At the r²SCAN+D3(BJ) level, the neutral Se self-interstitial in gallium(III) selenide (#12) (supercell of 30 atoms) shows a maximum host-atom displacement of 0.745 angstrom.
According to HSE06, a neutral interstitial He atom in CuSrLiF6 (#149) (supercell of 27 atoms) has a maximum host-atom displacement of 0.040 angstrom.
According to r2SCAN, a neutral interstitial Cu atom in ordered Ca2NCl0.5I0.5 (#166) (supercell of 32 atoms) has a maximum host-atom displacement of 0.228 angstrom.
According to r2SCAN, a neutral Li interstitial in YCuSe2 (P21/c) (32-atom cell) has a maximum host-atom displacement of 1.484 angstrom.
At the r2SCAN level, a neutral interstitial O atom in SnPt12Y3 (#123) (supercell of 32 atoms) shows a maximum host-atom displacement of 0.152 angstrom.
At the r2SCAN level, the neutral O self-interstitial in K2RbCsOI2 (#107) (supercell of 35 atoms) shows a maximum host-atom displacement of 0.700 angstrom.
At the r2SCAN level, a neutral H interstitial in NbWMo2C2 (P21) (24-atom cell) shows a maximum host-atom displacement of 0.053 angstrom.
According to r2SCAN, a neutral vacancy on the N sublattice (site 4 of 4) in ordered Sn1.5GeSi0.5N4 (#160) (supercell of 56 atoms) has a maximum host-atom displacement of 0.056 angstrom.